Calculated properties

Xe in Im$\bar{3}$m, under an applied pressure of 1 GPa | r2SCAN+D4 | median photon energy of the optical transitions 10.60 eV
body-centered cubic Ag$_3$PO$_4$, uniaxial strain ε = -0.8% along [001] | DFT (r2SCAN) | median photon energy of the optical transitions 8.301 eV | strain energy per atom 0.209 meV atom⁻¹ | axial stress under uniaxial loading (tensile positive) -0.505 GPa
SbNbO4 in C2/c | DFT-PBEsol | median photon energy of the optical transitions 5.141 eV
KAlSe$_2$ in I4/mcm, (001)-plane biaxial strain: +2.4%, cell clamped out of plane | DFT-PBEsol | median photon energy of the optical transitions 5.797 eV | strain energy per atom 4.824 meV atom⁻¹ | average in-plane stress (σ$_{xx}$ + σ$_{yy}$)/2 (tensile > 0) 1.232 GPa
MgC2 in P42/mnm, +1.6% biaxial strain in the (001) plane | DFT (LDA) | median photon energy of the optical transitions 6.374 eV | strain energy per atom 4.515 meV atom⁻¹ | average in-plane stress (σ$_{xx}$ + σ$_{yy}$)/2 (tensile > 0) 3.648 GPa
CSe in Pnma, under an applied pressure of 0.5 GPa | SCAN0 (remark: doubtful: the result may owe much to the strain of another method's geometry) | median photon energy of the optical transitions 7.170 eV
CaAgSb in Pnma, under biaxial strain of +1.5% in the (001) plane | MVS | median photon energy of the optical transitions 3.314 eV
SiC$_2$N$_4$ in Pn$\bar{3}$m, under biaxial strain of +2.4% in the (111) plane | TASK | median photon energy of the optical transitions 7.693 eV
HfSiC2 in R3m, +2.25% uniaxial strain along [0001], other dimensions held | DFT (r2SCAN) | median photon energy of the optical transitions 4.793 eV | strain energy per atom 7.938 meV atom⁻¹ | axial stress under uniaxial loading (tensile positive) 8.596 GPa
Ga5H9 in I4mm, at 2 GPa | TASK | median photon energy of the optical transitions 6.281 eV
InAl3As3P in Amm2, +4.5% shear strain between [100] and [001] | revTPSS | median photon energy of the optical transitions 4.332 eV | strain energy per atom 6.974 meV atom⁻¹ | τ 2.108 GPa
KO$_2$I in C2/c | MGGAC | median photon energy of the optical transitions 8.189 eV